Crystal  Space group  System  measured  Functional  Remark  Result
NbCo  Pmma  -  -  MACE-MPA-0 (machine-learned potential)  -  formation enthalpy -0.09 eV per atom
Ga4Al3P2As5  Imm2  at 4 GPa  -  HSE06  -  longest P bond length in the first coordination shell 2.357 angstrom; relative change in volume ΔV/V_0 -4.471 %
C4H20Al4Cl2P2O6  P-1  -  -  SCAN  doubtful  orientationally averaged effective hole mass (harmonic average) 2.472 m₀
SnZn5S3TeSe2  Cm  -  -  PET-OMat-S (machine-learned potential)  without LO-TO splitting  highest Γ-point phonon frequency 325 cm⁻¹
Co4Pd5Ni  P2/m  -  -  EAM (force field)  -  volume 13.2 Å³ per atom
InO  P41212  -  -  r²SCAN  -  orientationally averaged effective hole mass (harmonic average) 4.938 m₀; modulus of rigidity (Hill average) 18.43 GPa; Young's modulus (Voigt–Reuss–Hill average) 50.41 GPa; elastic stiffness coefficient c11 65.28 GPa; elastic stiffness coefficient c12 54.33 GPa
Al2Mo5  R-3m  -  -  MS0  -  volume 15.4 Å³ per atom
Ba5As3  P63/mcm  +3% biaxial strain in the (0001) plane  -  r²SCAN  -  lattice constant a 9.794 angstrom; c lattice constant 7.504 angstrom; ρ 4.856 g cm⁻³; average nearest-neighbor distance 3.407 angstrom; shortest As–X distance (X in the first shell) 3.352 angstrom; longest As bond length in the first coordination shell 3.571 angstrom
La4BiSbS4  P4/mmm  -  -  HSE06  -  calculated E_gap 0.00 eV
UAu2Sn  R-3m  -  -  PBEsol  -  magnetization M 0.00 μB/atom
CsRbTeSe  P3m1  -  -  rSCAN  -  calculated E_gap 0.94 eV
Ti3TaC3  Cmcm  under biaxial strain of -0.8% in the (010) plane  -  PBEsol  -  D(E) averaged from about 0.4 eV below to about 0.4 eV above E_F 0.350 states/eV per atom; strain energy per atom 2.389 meV per atom; average in-plane stress (σ_xx + σ_yy)/2 (tensile > 0) -4.332 GPa
GeS2  P3_121  -  GeS2 (phase not stated): band gap = 3.4 eV  HSE06  -  calculated E_gap 3.14 eV
B4PAsSb2  Amm2  under an applied pressure of 1 GPa  -  B3PW91  -  calculated E_g^dir 1.802 eV
MnPt4Ni3  I4/mmm  -  -  r²SCAN  -  D(E) averaged from about 0.2 eV below to about 0.2 eV above E_F 0.799 states/eV per atom; spin polarization around the Fermi energy -54.50 %; highest spin magnetic moment among all atomic sites 3.938 Bohr magnetons
GeSc2Te4  I-4m2  -  -  LDA  -  volume 27.6 Å³ per atom
In4N3P  Cm  -  -  r²SCAN  -  volume 17.9 Å³ per atom
YGeTaO6  P-31c  -  -  SevenNet-l3i5 (machine-learned potential)  without LO-TO splitting  highest Γ-point phonon frequency 723 cm⁻¹
TiNi2Pt  P4/mmm  -  -  SevenNet-0 (machine-learned potential)  -  volume 13.1 Å³ per atom
Ba3NiO4  R-3c  -  -  PBEsol  -  volume 17.8 Å³ per atom
KNp2Te6  Immm  -  -  PBEsol  doubtful: the average over energy may be far from the value at the Fermi level itself, and can even change the other way  D(E) averaged from about 0.2 eV below to about 0.2 eV above E_F 1.732 states/eV per atom
L12 Pd3Sn  Pm-3m  ε_biax = +3% in the (111) plane, all other strains zero  -  PET-OMAD-S (machine-learned potential)  -  strain energy per atom 29.55 meV per atom; average in-plane stress (σ_xx + σ_yy)/2 (tensile > 0) 9.201 GPa
CaRhCoSnSi  Imm2  -  -  vdW-DF2  -  D(E) averaged from about 0.2 eV below to about 0.2 eV above E_F 0.445 states/eV per atom
NbAu3  Pmmn  -  -  HSE06  -  incompressibility 186 GPa